Simulation summary

formula; symmetry; case; theory; remark; As 3d core-level shift relative to the perfect crystal [eV]; initial-state component of the arsenic 3d XPS chemical shift, referenced to the defect-free host [eV]; final-state contribution to the As 3d core-level shift relative to the perfect crystal [eV]
zinc-blende GaAs; F-43m; Ru on Ga's site, charge +1, atom: As with 1 Ru at 2.37 Å and 3 Ga at 2.50 Å, 2.4 Å from the defect; r2SCAN ΔSCF; "such values missed their lab check; one k-point can split like atoms by about 0.3 eV"; 0.32; 0.47; -0.15